First-principles data

## tantalum mononitride (No. 187), suspended (0001)-oriented film, 0.72 nm in thickness,, 5 atomic planes, both outermost planes Ta, [11-20] transport at 300 K
RPBE on rescaled r2SCAN geometries results
remark: not checked against measurements; functionals differ widely on its moments
conductance per unit width in the ballistic limit: 8.19 G₀/nm
Sharvin conductance per unit area: 0.872 ×10¹⁵ S/m²
ballistic conductance per unit area normalised by its bulk value: 21.1
fraction of bulk conductivity at the same constant scattering time: 18.9

## gaseous RhBr2⁻, triplet, anion of: rhodium dibromide
ωB97X-D3(BJ) results
Hirshfeld charge of the rhodium atom: -0.02 e
Hirshfeld net atomic charge on each bromine: -0.49 e
Hirshfeld spin population on the Rh atom: 1.82
Hirshfeld spin population on each Br atom: 0.09